Task: estimate the BLYP result for In3Pd2TiZr2 (space group #38) (remark: doubtful: it includes the strain energy of another functional's geometry).
Answer: ΔEf -0.4 eV/atom